Compound & Space group & System & Method & Remark & Result & measured \\
\hline
hexagonal gallium sesquisulfide & - & - & DD-RSH-CAM & - & computed max. energy gap near E$_{F}$ 3.500 eV; computed ε(lowest unoccupied) − ε(highest occupied) 3.500 eV & Ga2S3 (Cc): band gap = 3.2 eV \\
tetragonal Pd$_{3}$Te (palladium telluride) & No. 82 & - & PBEsol & - & near-Fermi-level density of states (DOS, window half-width ≈ 0.4 eV) 0.433 states/eV per atom; isotropic shear modulus μ (Hill approximation) 10.00 GPa; VRH Young's modulus 29.36 GPa; single-crystal elastic constant C11 166.8 GPa; single-crystal elastic constant C12 143.9 GPa; single-crystal elastic constant C13 142.3 GPa & - \\
tetragonal SnTeS & No. 105 & - & r²SCAN+D3(BJ)-ATM & - & near-Fermi-level density of states (DOS, window half-width ≈ 0.4 eV) 0.216 states/eV per atom & - \\
RbZnP & P-6m2 & Te substituting for P, 1 in 12 & PBEsol+D3(BJ) & doubtful: it includes the strain energy of another functional's geometry & substitution energy 0.4 eV & - \\
tetragonal PbCd$_{2}$HgSe$_{4}$ (lead cadmium mercury selenide) & No. 121 & - & LDA & doubtful: it includes the strain energy of another functional's geometry & E$_{form}$ -0.3 eV atom⁻¹ & - \\
tetragonal BiYO$_{2}$I$_{2}$ & No. 99 & - & LDA & - & mean electronic dielectric constant ε$_{∞}$ 6.179; directionally averaged long-wavelength refractive index 2.486; optical anisotropy Δn (n$_{e}$ − n$_{o}$) -0.412; lowest ω$_{opt}$(Γ) (< 0 if imaginary) 54.67 cm^-1 & - \\
orthorhombic germanium(II) sulfide & No. 38 & neutral antisite Ge on the S sublattice (4-fold site), supercell size: 24 atoms & LDA & - & near-Fermi-level density of states (DOS, window half-width ≈ 0.4 eV) 0.219 states/eV per atom & - \\
orthorhombic WSnS$_{4}$ (tungsten tin sulfide) & No. 59 & free-standing 2D crystal, 1-layer & r²SCAN+rVV10 & - & ⟨d$_{NN}$⟩ 2.445 Å; vertical height h between the lowest and highest atoms 3.112 Å; unit-cell parameter a 3.357 Å; b-axis lattice constant 6.227 Å & - \\
monoclinic Pb$_{3}$TiO$_{5}$ (lead titanium oxide) & No. 4 & Pb-site Al (site 2 of 3), 1 out of 12 & r2SCAN & doubtful: the result may have an error that comes from the set-up or the analysis & largest on-site spin moment 0.096 μ_B & - \\
CaCuBi & F-43m & (110) surface, 9.3 Å film & PBEsol & - & γ$_{surf}$ 0.8 J m⁻² & - \\
ZrCu2In & - & (110) film, about 9 Å thick, with Ag for the outermost Cu & HSE06 & - & computed energy band gap 0.0 eV & - \\
rhombohedral NiTeS$_{2}$ & No. 166 & (11-20) surface, t$_{film}$ = 6.8 Å & r2SCAN & - & ⟨d$_{NN}$⟩ 2.300 Å; separation of the film's two opposite outermost atomic planes 5.099 Å; shortest interatomic distance 2.150 Å & - \\